The (100) surface of Cs2AuMnBr6 (space group I4/mmm) (11.6 Å film) was studied in HISS (remark: doubtful: it includes the strain energy of another functional's geometry), where its γ_surf equals 0.1 J m-2.

Within DFT (r2SCAN), the (100) surface plane of Hg2O3Zn (space group Cmc21) (film thickness 10.5 Å) is found to have a γ_surf of 0.5 J m-2.

The (010) surface plane of NiPd3Zn2 (space group Cmmm) (film thickness 12.7 Å) was studied in PET-OMat-S (machine-learned potential), where its γ_surf equals 1.3 J m-2.

The (010) surface of Ga2Al3AsSb4 (space group Cm) (4.3 Å film) was studied in DFT (r2SCAN), where its γ_surf equals 0.5 J m-2.

The (10-10) surface of Ti5Ru (space group P63/mmc) (14.1 Å film) was studied in hybrid DFT (HSE06) (remark: doubtful: it includes the strain energy of another functional's geometry), where its γ_surf equals 1.7 J m-2.

The (10-11) surface plane of Cr7Nb6 (space group R-3m) (film thickness 12.5 Å) was studied in HISS (remark: doubtful: it includes the strain energy of another functional's geometry), where its γ_surf equals 3.1 J m-2.

The (110) surface plane of FeRuScTa (space group F-43m) (film thickness 8.7 Å) was studied in DFT (PBEsol), where its γ_surf equals 2.5 J m-2.

The (001) surface of NbVB (space group I4/mmm) (6.5 Å film) was studied in hybrid DFT (HSE06) (remark: doubtful: it includes the strain energy of another functional's geometry), where its γ_surf equals 3.2 J m-2.

Within HISS, the (110) surface of Ta2W (space group Cmcm) (9.4 Å film) (remark: doubtful: it includes the strain energy of another functional's geometry) is found to have a γ_surf of 3.5 J m-2.

Within DFT (PBEsol), the (100) surface plane of AgCuOTe (space group P4/nmm) (film thickness 5.6 Å) is found to have a γ_surf of 0.5 J m-2.

Within BEEF-vdW, the (110) surface plane of NiPS (space group Pca21) (film thickness 7.7 Å) (remark: doubtful: it includes the strain energy of another functional's geometry) is found to have a γ_surf of 0.8 J m-2.

The (100) surface plane of Pd3Ta (space group Pmmn) (film thickness 4.5 Å) was studied in rMS-RPBEl (remark: doubtful: it includes the strain energy of another functional's geometry), where its γ_surf equals 1.8 J m-2.

The (100) surface plane of LiNa2PSe4 (space group I-4) (film thickness 3.6 Å) was studied in DFT (PBEsol), where its γ_surf equals 0.3 J m-2.

The (10-10) surface of Cs2PbCl6 (space group P-3m1) (18.9 Å film) was studied in SevenNet-l3i5 (machine-learned potential), where its γ_surf equals 0.1 J m-2.

The (10-10) surface of hcp Ba (space group P63/mmc) (3.8 Å film) was studied in DFT-LDA, where its γ_surf equals 0.5 J m-2.

The (110) surface plane of CuSc2Y (space group Cmcm) (film thickness 8.5 Å) was studied in r2SCAN+rVV10, where its γ_surf equals 1.6 J m-2.